Calculated properties

double perovskite barium manganese tungstate, gap: HSE06, wavelength: 589, thickness: 500 by r2SCAN+U with independent particles and HSE06's gap → absorption coefficient at 589 nm 0.00 per μm, limiting solar efficiency of a film 500 nm thick 1.4 %, electronic permittivity by independent particles 4.53, Abbe number 23.7